Calculated properties

1. copper (Fm-3m), stretched along [111], otherwise unconstrained: DFT-r2SCAN (remark: past the first instability in r2SCAN) distance between the Cu-Cu neighbours that the load stretches most (at 12.5% tensile strain) 2.725 Å, distance between the Cu-Cu neighbours that the load stretches most (at 15% tensile strain) 2.767 Å, distance between the Cu-Cu neighbours that the load stretches most (at 17.5% tensile strain) 2.810 Å, distance between the Cu-Cu neighbours that the load stretches most (at 18.1% tensile strain) 2.820 Å, distance between the Cu-Cu neighbours that the load stretches most (at 18.8% tensile strain) 2.831 Å, distance between the Cu-Cu neighbours that the load stretches most (at 20% tensile strain) 2.853 Å